DFT results

Compound	Space group	Case	Theory	Remark	Result
SiC	F-43m	V on Si's site at the Si core of the Lomer edge dislocation, Burgers vector 1/2⟨110⟩, line along ⟨110⟩, glide plane (001), core structure: 5/7 ring, one defect per 12.3 Å of line	r²SCAN	this method missed its lab check in Si; the crystal between the cell's cores is strongly sheared	defect–dislocation binding energy at midgap E_F, q = 0 at the core and q = +1 in the bulk, positive for attraction 0.85 eV; dislocation binding energy of the defect with charge +1, positive if attractive 0.67 eV; dislocation binding energy of the defect with charge 0, positive if attractive 1.06 eV
GaAs	F-43m	Sn on Ga's site at the Ga core of the Frank partial of vacancy type, Burgers vector 1/3⟨111⟩, line along ⟨110⟩, fault plane (111), lowest core structure found, one defect per 16.0 Å of line	HSE06 on r²SCAN geometries	the same calculation in r2SCAN missed its lab check in Si; includes the potential of a charged line, which depends on the cell	binding energy to the dislocation (positive = attractive) at a Fermi level 0.1 eV above the VBM 0.43 eV; binding energy to the dislocation (positive = attractive) at a Fermi level 1.22 eV above the VBM 1.04 eV